DFT results

With LDA, we obtain for a rutile TiO2 supercell (8 formula units) with 1 Sn substituting for Ti (monoclinic Cm structure, (110) film constrained to the MoO2 lattice, directions refer to the ideal rutile cell, taking a ≤ b) (remark: not checked against measurements; undoped rutile TiO2 comes out much too soft; includes local shifts around the defects) a site-averaged Ti polar displacement δ_a of 0.028 Å, a mean Ti polar displacement along the b axis of 0.028 Å and an average c-axis polar displacement of titanium atoms of 0.001 Å.
With r2SCAN, we obtain for an H atom (neighbours Zn at 1.64 Å (which has 3 O), Zn at 1.75 Å (3 O); nearest O at 2.64 and 2.97 Å) at an O vacancy holding one H (charge +1; as H on metal; the missing O was bonded to 4 Zn; nearest metals Zn at 1.7 Å, Zn at 2.0 Å, Zn at 2.4 Å, Zn at 2.6 Å and Zn at 3.4 Å) in amorphous ternary oxide containing indium and zinc in a mole ratio of 1 to 3 (remark: such values missed their lab check, which had only other elements; a learned potential made the glass; includes a lasting rearrangement of the glass) a nuclear quadrupole coupling constant C_Q of ²H of 0.046 MHz and a quadrupole asymmetry parameter η of 0.71.
Calculations on the aqueous cleavage of the Ge-N bond of Ge(OH)3-NHGeH3 (a cluster model of germanium oxynitride) by HF2⁻ (3 further explicit waters, etchant at 1 mol/L, associative path) with ωB97M-V/SMD//B3LYP-D4 (remark: this method missed its lab check) yield an electronic part (gas phase) of the Gibbs activation barrier at 25 °C of 10.1 kJ mol⁻¹, a continuum solvation contribution to the Gibbs energy of activation at 25 °C of 29.8 kJ mol⁻¹, a zero-point energy contribution to the Gibbs free energy of activation at 25 °C of -5.8 kJ mol⁻¹, a thermal correction to ΔH‡ at 25 °C (ZPE not included) of 0.7 kJ mol⁻¹ and a ΔG‡ − ΔH‡ at 25 °C (entropic term, −TΔS‡) of -2.9 kJ mol⁻¹.
With r2SCAN, we obtain for Ge:Bi (Fd-3m, 3.12 at.% substitutional, N_Bi = 1.4×10²¹ cm⁻³) (periodic dopants in charge state q = 0, undoped lattice parameters from r2SCAN, w/o SOC, CB edge taken as E_c(L)) (remark: the same calculation in HSE06 missed its lab check; the Fermi level is uncertain; the sampled k-points may miss some valleys) a Fermi level with the valence band maximum set to zero of 0.891 eV and an optical band gap widening of 0.553 eV.